Simulation summary

Crystal & Space group & System & Functional & Remark & Result \\
\hline
coesite (SiO2) & C2/c & Ir substituting for Si (site 2 of 2), 1 in 8 & DFT-PBEsol & - & M_tot per cell 1 μ_B; highest spin magnetic moment among all atomic sites 0.440 μ_B \\
ScMnF₅ (scandium manganese fluoride) & C2/c & Sb_Mn, 1 in 4 & r2SCAN+rVV10 & - & M_tot per cell 16 μ_B; highest spin magnetic moment among all atomic sites 4.367 μ_B \\
Au6Cu5 & Immm & (001) surface, 5.9 Å film & HSEsol & doubtful: it includes the strain energy of another functional's geometry & surface energy σ 1.28 J/m^2 \\
Sc-Zr-Zn compound ScZr₂Zn₆ & P6/mmm & - & DFT-PBEsol & - & density of states N(E) averaged over approximately EF ± 0.2 eV 0.748 states/eV per atom; modulus of rigidity (Hill average) 64.46 GPa; isotropic Young's modulus in the Voigt–Reuss–Hill (VRH) scheme 160.7 GPa; stiffness matrix element C11 216.4 GPa; stiffness matrix element C12 52.42 GPa; stiffness matrix element C13 75.52 GPa \\
EuCrO3 & - & (001) film, about 8 Å thick, with S for the outermost O & DFT-PBEsol & - & net spin moment 1.80 μ_B/atom \\
Mg-La-Ni-Al compound MgLaNiAl & - & film with its surfaces parallel to the (110) planes, about 8 Å thick (on the ordered crystal's own axes), with Ga for the outermost Al & DFT-PBEsol & - & density of states N(E) averaged over approximately EF ± 0.2 eV 0.716 states/eV per atom \\
VNi & P4/nmm & neutral Ni vacancy, 32-atom cell & DFT-r2SCAN & - & density of states N(E) averaged over approximately EF ± 0.4 eV 0.893 states/eV per atom \\
SrSnS₂ (strontium tin sulfide) & P2₁/m & - & HISS & - & computed smallest valence-to-conduction band gap at the same k-point 1.024 eV \\
TbIr₂B₂ (terbium iridium boride) & Fddd & - & SCAN+rVV10 & - & net spin moment 1.21 μ_B/atom \\
As1 In5 P1 Sb3 & Imm2 & (010) surface, 6.7 Å film & DFT-PBEsol & - & electron affinity χ 4.56 eV \\
Sr₂AgCu₃As₄ (strontium silver copper arsenide) & P4̄m2 & V_As⁰ (site 2 of 3), 30-atom cell & DFT-r2SCAN & - & mean outward relaxation of the nearest neighbours around the defect 0.089 angstrom; displacement d_max of the most displaced host atom 0.145 angstrom \\
Ir-Sn compound IrSn₂ & Fm3̄m & - & MS-B86bl & - & density of states N(E) averaged over approximately EF ± 0.4 eV 0.433 states/eV per atom \\
Pd-Ni-Cu compound PdNi₄Cu₄ & I4/mmm & - & DFT (LDA) & - & net spin moment 0.07 μ_B/atom \\
Ta-Ti-Nb-Zn compound TaTiNb₂Zn₁₂ & I4/mmm & - & DFT-HSE06 & - & density of states N(E) averaged over approximately EF ± 0.4 eV 0.350 states/eV per atom \\
quaternary Heusler TiFeCoSn & - & (110) surface, 6.3 Å film & MACE-MPA-0 (machine-learned potential) & - & surface energy σ 1.77 J/m^2 \\
dizirconium silicide & I4/mcm & Cr_Zr, 25% Cr & DFT-r2SCAN & - & unit cell dimension a 6.477 angstrom; unit-cell edge length c 5.214 angstrom; avg. dopant–NN distance (15 neighbors) 3.144 angstrom; ΔV_atom/V_atom -6.035 % \\
L12-ordered Fe₃Pt & - & (311) surface, 4.4 Å film & DFT-PBEsol & - & density of states N(E) averaged over approximately EF ± 0.2 eV 0.991 states/eV per atom; spin polarization near the Fermi level -60.91 %; highest spin magnetic moment among all atomic sites 2.957 μ_B \\
Rb₂AcOsO₆ (rubidium actinium osmium oxide) & Fm3̄m & - & DFT-HSE06 & doubtful: it includes the strain energy of another functional's geometry & E_f -1.75 eV per atom \\
Co-Ni-Al compound CoNi₂Al₄ & C2/m & (001) surface, 12.4 Å film & SOGGA & - & workfunction 4.69 eV \\
Th-Ni-Pb compound ThNiPb & F4̄3m & (110) surface, 13.9 Å film & r2SCAN+rVV10 & - & surface energy σ 1.58 J/m^2 \\
Sc₃BiTe₂ (scandium bismuth telluride) & I4/mmm & - & HSE03 & - & density of states N(E) averaged over approximately EF ± 0.2 eV 0.534 states/eV per atom \\
ZnAg4 & Immm & - & DFT-r2SCAN & - & density of states N(E) averaged over approximately EF ± 0.4 eV 0.264 states/eV per atom \\
PtNi2B & Cmcm & neutral Ni vacancy, 24-atom cell & DFT-r2SCAN & - & mean outward relaxation of the nearest neighbours around the defect -0.012 angstrom; displacement d_max of the most displaced host atom 0.141 angstrom \\
Cd1 Cl2 O2 Pb1 Sr1 & Cm & V_Cd⁰, 28-atom cell & DFT-r2SCAN & - & M_tot per cell 2 μ_B; highest spin magnetic moment among all atomic sites 0.571 μ_B \\
MgGaAlO₄ (magnesium gallium aluminum oxide) & Cm & Pb_Al (6-fold site), 1 in 8 & DFT-PBEsol & - & M_tot per cell 0.926 μ_B; highest spin magnetic moment among all atomic sites 0.163 μ_B \\
Al3 In1 P2 Sb2 & P3m1 & (112̄0) surface, 8.3 Å film & DFT-r2SCAN & - & ionization energy 5.32 eV \\
Al2 Ga6 P7 Sb1 & P1 & In_Al (next to 2 P and 2 Sb), 1 in 4 & DFT-r2SCAN & - & substitution energy E_sub 0.83 eV \\
Al2 As3 Ga2 Sb1 & Cm & V_Ga⁰ (site 1 of 4), 48-atom cell, from the pure elements & DFT-HSE06 & doubtful: it includes the strain energy of another functional's geometry & E_form 4.25 eV \\
sodium tin bromide & Cmc2₁ & two-dimensional (2D) nanosheet, 1 layer & HISS & - & average electron effective mass 0.38 m₀ \\
Al3 As1 Sb2 & I4̄m2 & Ge_As, 1 in 9 & AM05 & doubtful & M_tot per cell 0.002 μ_B; highest spin magnetic moment among all atomic sites 0.000 μ_B \\
CaPtGe & Imm2 & (100) surface, 10.8 Å film & DFT-HSE06 & - & workfunction 3.57 eV \\
Mn-Fe-Pt-Pd compound MnFe₃PtPd & - & film with its surfaces parallel to the (110) planes, about 8 Å thick (on the ordered crystal's own axes), with Ni for the outermost Mn & DFT-r2SCAN & doubtful: this method may have relaxed the cell to another structure than the given one & workfunction 4.71 eV \\